Calculated properties

With HSE06+rVV10 on r²SCAN+rVV10 geometries, we obtain for one Ta adatom on free-standing monolayer 1H-MoS2 with one Mo replaced by Re (remark: the same calculation in r2SCAN+rVV10 missed its lab check) a transition-state energy for penetration relative to the free atom of -3.81 eV and a saddle-point energy for permeation through the sheet, relative to an adatom on the pristine sheet of -0.88 eV.
Calculations on CH3CH(CH3)NH2/NiAl(110) with mixed Al/Ni termination with r²SCAN+rVV10//rev-vdW-DF2 (remark: the same calculation in rev-vdW-DF2 missed its lab check on binding energies) yield a ΔG_ads (harmonic approximation, 200 °C, 10 Pa) of 0.04 eV, a ΔG_ads (harmonic approximation, 300 °C, 10 Pa) of 0.29 eV and a ΔG_ads (harmonic approximation, 400 °C, 10 Pa) of 0.54 eV.
With transition-state theory on r²SCAN+rVV10 (no better than guessing on published processes), we obtain for the initial uptake of methoxo(methyl)bis(methylcyclopentadienyl)hafnium after the inhibitor pyridine (100 Pa; a full layer wherever it stays) on pair of bare Cu(111) and, as its reference, amorphous HfO2 with 6.7 OH/nm² (p_precursor = 10 Pa) (remark: this method missed its lab check on sticking probabilities; first steps on ideal surfaces, not a film's selectivity; one patch of a glass that a learned potential made; the limits are for a further step that takes 1 s or no time; this approach missed its lab check on selectivity; uptake on Cu(111) may be too low; uptake on HfO2 may be too low) a lower limit of log10 r_uptake(Cu(111)) − log10 r_uptake(HfO2) at 150 °C of -69.2, a lower limit of log10 r_uptake(Cu(111)) − log10 r_uptake(HfO2) at 350 °C of -2.9, an upper bound of log_10(r_Cu(111)/r_HfO2), r = uptake rate, at 150 °C of -67.9 and an upper bound of log_10(r_Cu(111)/r_HfO2), r = uptake rate, at 350 °C of 1.4.
Calculations on the reaction HCHO* → CH2* + O* on Si-terminated ZrSi2(021) (axes c < a < b) with RPBE//rev-vdW-DF2 yield an E_TS − E_IS, with the adsorbed reactant as initial state of 0.84 eV and a TS energy vs. gas-phase reactant of -0.40 eV.